First-principles data

We ran transition-state theory on optB88-vdW//r2SCAN+rVV10 on the reaction Zr(NMe2)4 → C8H23N4Zr* + H* (by C-H scission; Zr(NMe2)4 = tetrakis(dimethylamido)zirconium) on Ru (0001), bare (1.01 nm² cell, gas at 10 Pa) (remark: r2SCAN+rVV10 missed its lab check on sticking probabilities; crowded by its periodic images) and found that its activation energy for reaction out of the adsorbed state from the Arrhenius equation at 250 °C is 0.37 eV, its log10 k_fwd (k_fwd in s⁻¹, adsorbed reactant) at 250 °C is 9.6, its lg(k_rev/s⁻¹), T = 250 °C is 5.2 and its log10 of the reaction probability per surface collision at 250 °C is 0.0.